r2SCAN+rVV10 run on initially bare Si0.5Ge0.5(100), with buckled dimers (p(2×2)), after adsorbing 8.2 H per nm², 1.23 nm² cell (remark: a rebuilt layer, which a real surface needn't reach; from a provisional projection; one random arrangement of the alloy) finished: mean ICOHP of the intact back bonds to Ge, Si before the modification (surface Ge bonded to 1 H of the added atoms) = -4.74 eV, mean ICOHP of the intact back bonds to Ge, Si after the modification (surface Ge bonded to 1 H of the added atoms) = -5.16 eV